Calculated properties

1. α-Al$_{2}$O$_{3}$ [R$\bar{3}$c], point defect Na$_{Al}$, charge +1, spin 3/2, about C3 symmetry, nucleus: O with 4 Al at 1.87 to 2.03 Å, 2.17 Å from the atom with the most spin, mean of 3 alike: HSE06 (remark: the ground state is unsure) principal component of A(¹⁷O) with the smallest absolute value -0.68 MHz, oxygen-17 hyperfine interaction tensor eigenvalue with the middle absolute value -0.76 MHz, ¹⁷O principal hyperfine coupling constant (largest in magnitude) -51.6 MHz, core correction A$_{1c}$ to the ¹⁷O Fermi-contact hyperfine coupling 14.1 MHz
2. monoclinic HfO$_{2}$ [P2$_{1}$/c], point defect Os$_{Hf}$, charge -3, spin 1/2, about C1 symmetry, nucleus: O with 2 Hf at 2.02 to 2.13 Å and 1 Os at 2.09 Å, 2.09 Å from the atom with the most spin: HSE06 (remark: this charge is never the stable one) principal component of A(¹⁷O) with the smallest absolute value 0.09 MHz, oxygen-17 hyperfine interaction tensor eigenvalue with the middle absolute value 3.08 MHz, ¹⁷O principal hyperfine coupling constant (largest in magnitude) 4.00 MHz, core correction A$_{1c}$ to the ¹⁷O Fermi-contact hyperfine coupling 0.32 MHz
3. m-ZrO$_{2}$, (Nb$_{Zr}$ + Sc$_{Zr}$) complex, charge -1, spin 1/2, about C1 symmetry, nucleus: O with 1 Nb at 1.96 Å, 1 Sc at 2.11 Å and 1 Zr at 2.12 Å, 1.96 Å from the atom with the most spin: HSE06 principal component of A(¹⁷O) with the smallest absolute value -5.31 MHz, oxygen-17 hyperfine interaction tensor eigenvalue with the middle absolute value 6.43 MHz, ¹⁷O principal hyperfine coupling constant (largest in magnitude) 10.9 MHz, core correction A$_{1c}$ to the ¹⁷O Fermi-contact hyperfine coupling 0.38 MHz